Calculated properties

HSE06 gives the Al–Li complex (Al_Si–Li_i) in Si (lowest-energy configuration for each charge state) a lowest principal elastic dipole moment at charge 0 (positive sign: defect expands the lattice) of 5.9 eV, a P2 (q = 0), elastic dipole tensor eigenvalue with P1 ≤ P2 ≤ P3 (positive for expansion) of 5.9 eV and a largest principal value of the elastic dipole tensor in charge state 0 (positive for lattice expansion) of 7.7 eV.

rev-vdW-DF2 gives cyclo[CH(SiCl)CHCHCHCH] adsorbed on Si-terminated ZrSi2(021) (axes c < a < b) (remark: this method missed its lab check) a ΔEf [HCl(g)/SiH4(g)/CH4(g)/H2(g) reference] of 3.89 eV.

r2SCAN+rVV10 gives B2H6 on the monoclinic HfO2(-111) facet, hydroxylated with 2.3 terminal and 2.3 bridging OH per nm² and carrying 2.3 H2O per nm² (molecular adsorption, coverage 0.76 nm⁻²) an energy cost of deforming the surface to its adsorbed geometry of 0.03 eV, a deformation energy of the adsorbate of 0.02 eV, an adsorbate-slab interaction energy, excluding deformation energies of -0.53 eV and a nonlocal vdW term of the adsorption energy of -0.23 eV.

optB88-vdW//r2SCAN+rVV10 predicts that the reaction WF6 → WF5* + F* at a full inhibitor layer of acetic acid (bound by AcOH + OH* → C2H3O2* + H2O; 3.4 per nm²), less one molecule per cell, on a-SiO2 slab with 4.1 surface OH per nm² (lateral cell area: 1.45 nm²) (remark: not checked against measurements; one patch of a glass that a learned potential made; the slab has a lower form) has an ETS relative to the separated reactants of 0.87 eV, an activation energy Ea referenced to the adsorbed state of 1.39 eV, an ETS(inhibited) − ETS(uninhibited), each at its best site of 0.48 eV and a reaction energy from the separated reactants to the adsorbed products of -0.16 eV.